DFT results

Crystal  Case  Functional  Remark  Result
Si(110) covered with hydrogen except at the reacting site  band of the bend of SiH bonded to Ge and two Si (2 modes per cell) at the reacting site before the step SiH2Cl2(g) → SiH2Cl* + Cl* (at two bonded surface atoms (bare Ge and bare Ge)), cell area 1.3 nm²  r²SCAN+rVV10  -  minimum harmonic wavenumber among the band's modes 609 cm^-1; harmonic frequency ω of the band's highest-frequency mode 642 cm^-1
bare Ru(0001)  band of the symmetric N-C stretch of CH3 bonded to N (mixed with the rock of CH3 bonded to N; 4 modes per cell) at the reacting site after the step Hf(NMe2)4 → Hf(NMe2)3* + NMe2*, 1.0 nm² cell  r²SCAN+rVV10  such values missed their lab check in r2SCAN+rVV10; the product may have lower forms  minimum harmonic wavenumber among the band's modes 918 cm^-1; harmonic frequency ω of the band's highest-frequency mode 960 cm^-1
amorphous SiO2 surface carrying 4.1 × 10¹⁴ OH/cm²  band of the symmetric C-H stretch of CH3 bonded to N (3 modes per cell) at the reacting site after the step O-H* + Hf(NEtMe)4 → O-Hf(NEtMe)3* + HNEtMe, cell area 1.5 nm²  r²SCAN+rVV10  such values missed their lab check in r2SCAN+rVV10; one small patch, and a learned potential made the glass; the product may have lower forms  minimum harmonic wavenumber among the band's modes 2949 cm^-1; harmonic frequency ω of the band's highest-frequency mode 2959 cm^-1
NH2/NH-terminated β-Si3N4(0001) (6.0 NH2 nm⁻², 6.0 NH nm⁻²)  band of the scissor of NH2 bonded to Si (3 modes per cell) at the reacting site before the step N-H* + HfCp(NMe2)3 → N-Hf(C5H5)(NMe2)2* + HNMe2, cell area 1.5 nm²  r²SCAN+rVV10  such values missed their lab check in r2SCAN+rVV10  minimum harmonic wavenumber among the band's modes 1524 cm^-1; harmonic frequency ω of the band's highest-frequency mode 1532 cm^-1; harmonic vibrational frequency for an electric field normal to the surface 1532 cm^-1; harmonic IR band position for light polarized parallel to the surface 1525 cm^-1
AlN(10-10) surface with each top-layer Al capped by one NH2 and each top-layer N by one H  band of the symmetric N-H stretch of weakly hydrogen-bonded NH2 bonded to Al (6 modes per cell) at the reacting site before the step N-H* + MoO2Cl2 → N-MoO2Cl* + HCl, cell area 0.9 nm²  r²SCAN+rVV10  -  minimum harmonic wavenumber among the band's modes 3444 cm^-1; harmonic frequency ω of the band's highest-frequency mode 3458 cm^-1
(OH + H)/Ge(100)-(2×1) with one pair on every dimer and all pairs oriented alike along the row  band of the antisymmetric N-C stretch of CH3 bonded to N (mixed with the skeletal bend at Hf bonded to three N and O; 3 modes per cell) at the reacting site after the step O-H* + Hf(NMe2)4 → O-Hf(NMe2)3* + HNMe2, cell area 1.3 nm²  r²SCAN+rVV10  the product may have lower forms  minimum harmonic wavenumber among the band's modes 1170 cm^-1; harmonic frequency ω of the band's highest-frequency mode 1181 cm^-1
surface-hydroxylated α-Al2O3(0001) with bridge-bonded OH at an areal density of 15.3 nm⁻²  band of the antisymmetric C-H stretch of CH3 bonded to Si (4 modes per cell) at the reacting site after the step O-H* + SiMe2(NMe2)2 → O-SiMe2(NMe2)* + HNMe2, cell area 1.4 nm²  r²SCAN+rVV10  such values missed their lab check in r2SCAN+rVV10; the product may have lower forms  minimum harmonic wavenumber among the band's modes 3075 cm^-1; harmonic frequency ω of the band's highest-frequency mode 3111 cm^-1
hydroxylated (001) surface of monoclinic HfO2 with 7.6 bridging OH groups per nm²  band of the O-H stretch of hydrogen-bonded OH bonded to two Hf (3 modes per cell) at the reacting site before the step O-H* + HfCl4 → O-HfCl3* + HCl, cell area 1.1 nm²  r²SCAN+rVV10  such values missed their lab check in r2SCAN+rVV10  minimum harmonic wavenumber among the band's modes 3440 cm^-1; harmonic frequency ω of the band's highest-frequency mode 3445 cm^-1
GaN(0001), with NH2 on three in four of the top Ga atoms and NH3 on the rest  band of the scissor of NH2 bonded to Ga (the 4th highest in wavenumber of 4 such; 3 modes per cell), 1.0 nm² cell  r²SCAN+rVV10  the slab has an unscreened polarization field  minimum harmonic wavenumber among the band's modes 1512 cm^-1; harmonic frequency ω of the band's highest-frequency mode 1522 cm^-1; harmonic vibrational frequency for an electric field normal to the surface 1512 cm^-1; harmonic IR band position for light polarized parallel to the surface 1522 cm^-1
Si0.5Ge0.5(100)-(2×1), with one H on each dimer atom  band of the bend of SiH bonded to Ge and two Si (mixed with the bend of SiH bonded to two Ge and Si; 2 modes per cell), 1.2 nm² cell  r²SCAN+rVV10  one random arrangement of the alloy  minimum harmonic wavenumber among the band's modes 610 cm^-1; harmonic frequency ω of the band's highest-frequency mode 626 cm^-1
hydrogen-terminated 4H-SiC(0001) surface with bilayer-high steps  band of the bend of CH bonded to three Si (4 modes per cell) at the reacting site before the step H* + H* → H2(g) (at two neighbouring atoms of a step's edge (C-H and C-H); with very narrow terraces), cell area 2.6 nm²  r²SCAN+rVV10  -  minimum harmonic wavenumber among the band's modes 947 cm^-1; harmonic frequency ω of the band's highest-frequency mode 983 cm^-1; harmonic vibrational frequency for an electric field normal to the surface 983 cm^-1; harmonic IR band position for light polarized parallel to the surface 955 cm^-1